We ran SG4 on rhombohedral TlAlPAs (R3m, No. 160) and found that its formation energy per atom is -0.06 eV atom⁻¹.
We ran DFT (PBEsol) on tetragonal CoCu5 (P4/mmm, No. 123) (under uniaxial strain of +2.25% in the [001] direction) (remark: without LO-TO splitting) and found that its highest Γ-point phonon frequency is 261 cm⁻¹.
When tetragonal YNiGa2Al4 (P4/mmm, No. 123) is calculated with HSE06 hybrid DFT (remark: doubtful: it includes the strain energy of another functional's geometry), the formation energy per atom is -0.55 eV atom⁻¹.
When tetragonal LaFeCoP2 (I-4m2, No. 119) is calculated with r2SCAN meta-GGA, the formation energy per atom is -0.96 eV atom⁻¹.
When InAl2NAs2 (Imm2) is calculated with HSE06 hybrid DFT, the lattice parameter a is 3.871 Å, the b-axis length is 11.35 Å, the lattice constant c is 5.362 Å, the mass density is 4.689 g/cm³, the nearest-neighbor distance averaged over all atoms is 2.127 Å and the shortest N nearest-neighbour distance is 1.869 Å.
When cubic KTl2AlF6 (Fm-3m, No. 225) is calculated with HSE06+BSE, the index of refraction n at a wavelength of 589 nm accounting for electron-hole attraction is 1.830.
When Ti4GaSn (P-6m2) is calculated with optB86b-vdW, the formation energy per atom is -0.38 eV atom⁻¹.
We ran DFT (PBEsol) on orthorhombic HfZrCSi (Pmn2_1, No. 31) and found that its mass density is 8.290 g/cm³, its nearest-neighbor distance averaged over all atoms is 2.367 Å, its lattice parameter a is 3.222 Å, its b-axis length is 7.107 Å, its lattice constant c is 5.420 Å and its mean distance d_avg of the 6 nearest atoms from the Zr site is 2.557 Å.
We ran DFT (PBEsol) on Sn2Si8GeC (Cm) and found that its aggregate compressional wave velocity VP is 6.507 km/s, its isotropic aggregate VS is 3.766 km/s and its θD^el is 454.9 K.
We ran HSE06 hybrid DFT on W2SO5 (P4mm) and found that its calculated VBM–CBM gap is 1.64 eV.
We ran MACE-MPA-0 (machine-learned potential) on Ta2W3CN4 (P3m1) (remark: without LO-TO splitting) and found that its highest Γ-point phonon frequency is 481 cm⁻¹.
We ran DFT (PBEsol) on monoclinic KTlS (P2_1/m, No. 11) and found that its calculated VBM–CBM gap is 1.44 eV.